Simulation summary

At the DFT (PBEsol) level, a substitutional nitrogen impurity at the oxygen site (site 1 of 3) in Pb2ZrTiO6 in I4mm, #107 (8.33% N doping) (remark: doubtful: the cells may differ in a second way, such as a distortion that only some of them made, so their differences needn't come from the stated change) shows an a-axis length of 5.731 angstrom, a c-axis length of 8.183 angstrom and an average of the 2 shortest interatomic distances from the doping site of 2.099 angstrom. At the DFT (PBEsol) level, a substitutional calcium impurity at the scandium site in C15 ScNi2 (substituted fraction x = 1/8) shows an a-axis length of 6.842 angstrom, an average of the 16 shortest interatomic distances from the doping site of 2.909 angstrom and a change in average atomic volume of 1.383 %. According to r2SCAN meta-GGA, SrPd2Ge2 in I4/mmm, #139 has an a-axis length of 4.394 angstrom and a c-axis length of 10.31 angstrom. Measurements on it find a = 4.42, c = 10.104 Å (ThCr2Si2 type, X-ray powder diffraction). At the DFT (PBEsol) level, cobalt on a lattice site in Cu (substituted fraction x = 1/27) shows an a-axis length of 3.567 angstrom, an average of the 12 shortest interatomic distances from the doping site of 2.510 angstrom and a change in average atomic volume of -0.326 %. At the r2SCAN meta-GGA level, a substitutional indium impurity at the silicon site in KAlSiO4 in P31c, #159 (substituted fraction x = 1/6) shows an a-axis length of 5.244 angstrom, a c-axis length of 8.851 angstrom, an average of the 4 shortest interatomic distances from the doping site of 2.007 angstrom and a change in average atomic volume of 4.540 %. At the PBE+D3(BJ) level, a substitutional germanium impurity at the gallium site (next to 1 In and 3 Se) in In2Ga2SSe3 in P3m1, #156 ((0001) biaxial strain ε∥ = +1% (ordered-cell indexing), 1 of 8 sublattice sites) shows an a-axis length of 3.889 angstrom, a c-axis length of 16.06 angstrom, an average of the 4 shortest interatomic distances from the doping site of 2.602 angstrom and a change in average atomic volume of -0.011 %. At the DFT (PBE) level, InAlAsSb in R3m shows an a-axis length of 3.934 angstrom and a c-axis length of 21.38 angstrom. At the DFT (PBEsol) level, Sb substituting for Sn in CdTi2SnO6 in R3 (1 in 4) shows an a-axis length of 5.230 angstrom, a c-axis length of 15.78 angstrom, an average of the 6 shortest interatomic distances from the doping site of 2.377 angstrom and a change in average atomic volume of 0.969 %. According to DFT (PBE), SrIrO3 in Cmcm, #63 has an a-axis length of 3.276 angstrom, a cell length b of 10.28 angstrom and a c-axis length of 7.515 angstrom. At the r2SCAN meta-GGA level, a substitutional carbon impurity at the phosphorus site (next to 4 Ga) in Ga3AlP4 in P-4m2, #115 (substituted fraction x = 1/16) shows an a-axis length of 3.812 angstrom, a c-axis length of 10.86 angstrom, an average of the 4 shortest interatomic distances from the doping site of 2.030 angstrom and a change in average atomic volume of -2.981 %. At the r2SCAN meta-GGA level, TaNbC2 in R-3m, #166 shows an a-axis length of 3.162 angstrom and a c-axis length of 15.50 angstrom. At the r2SCAN meta-GGA level, K3TaNb2O9 in Amm2, #38 shows an a-axis length of 3.978 angstrom, a cell length b of 17.07 angstrom, a c-axis length of 5.706 angstrom, a calculated density of 5.382 g/cm3, a mean NN distance of 2.088 angstrom and a mean K–neighbor distance (12 nearest neighbors) of 2.838 angstrom.